Calculated properties

When Nb5Cr4Al (P4/mmm, No. 123) is calculated with r²SCAN, the Vzz at the Al nucleus is -0.53 ×10²¹ V/m², the Al quadrupolar asymmetry parameter ηQ is 0.00, the magnitude of the Al quadrupole coupling constant is 1.89 MHz and the highest nuclear quadrupole resonance frequency of aluminum is 0.568 MHz.
When Zr2Mo4C3As3 (C2/c, No. 15) is calculated with r²SCAN, the Vzz at the Zr nucleus is -3.83 ×10²¹ V/m², the Zr quadrupolar asymmetry parameter ηQ is 0.14, the magnitude of the Zr quadrupole coupling constant is 16.3 MHz and the highest nuclear quadrupole resonance frequency of zirconium is 4.87 MHz.